Al1 Cd3 Ga1 O8 Sn1 (Cm), -1% biaxial strain in the (010) plane
functional: SCAN
remark: doubtful
hole conductivity effective mass (directional harmonic mean): 2.547 m₀

Ag1 Al1 Au1 (R3m)
functional: DFT-PBE
density of states within about 0.2 eV of the Fermi energy: 0.293 states/eV per atom
Fermi velocity averaged over the Fermi surface: 9.740 10⁵ m/s

VReSTe3 (P3m1)
functional: r2SCAN+D3(BJ)
density of states within about 0.2 eV of the Fermi energy: 0.986 states/eV per atom

Cd1 O6 Si2 Zn1 (R3), +4.5% biaxial strain in the (0001) plane, other dimensions held
functional: DFT-r2SCAN
remark: doubtful
hole conductivity effective mass (directional harmonic mean): 2.350 m₀

CoPdGeSi (P4mm)
functional: PET-OMat-S (machine-learned potential)
mean atomic volume: 13.7 Å³ per atom

NaCl-type strontium telluride
functional: DFT-r2SCAN
remark: without LO-TO splitting
ω_max(Γ): 117 cm-1

C4 Si3 Ta1 (P3m1), -3% uniaxial strain along [11-20]
functional: DFT-r2SCAN
lattice parameter along the a axis: 3.128 angstrom
cell parameter along the c axis: 21.23 angstrom
ρ: 5.891 g cm⁻³
average nearest-neighbour interatomic distance: 1.910 angstrom
shortest Si nearest-neighbour distance: 1.880 angstrom
maximum first-shell bond length around silicon: 1.914 angstrom

Hf3 N4 V1 (Imm2)
functional: PET-OMat-S (machine-learned potential)
heat of formation: -1.53 eV/atom